Simulation summary

With DFT (PBEsol), we obtain for ordered MoAs0.5P0.5 (P-6m2) a ρ0λ averaged over transport directions of 11.19 10⁻¹⁶ Ω m², a ρλ figure of merit for basal-plane transport of 12.78 10⁻¹⁶ Ω m², a ρλ figure of merit for c-axis transport of 8.949 10⁻¹⁶ Ω m², a Poisson's ratio νH in the Hill approximation of 0.254, a longitudinal sound velocity vl (polycrystalline) of 6.880 km s⁻¹ and an isotropic aggregate VS of 3.953 km s⁻¹.
With DFT (LDA), we obtain for intermetallic YGa2 (P6/mmm) a mean density of states in a window of roughly ±0.2 eV centred on EF of 0.417 states/eV per atom and an avg. Fermi velocity vF of 6.384 10⁵ m/s.
With DFT (PBEsol), we obtain for 3C-SiC (-2.4% uniaxial deformation along [110], cell otherwise fixed) an average distance from each atom to its closest neighbor of 1.863 Å, a shortest bond length from C to its first coordination sphere of 1.863 Å and a longest C–neighbour distance in the first coordination sphere of 1.879 Å.
Calculations on titanium oxide (TiO) (P-6m2) with GFN1-xTB (tight binding) (remark: doubtful: so small a gap may close between the k-points) yield a calculated energy band gap of 0.09 eV.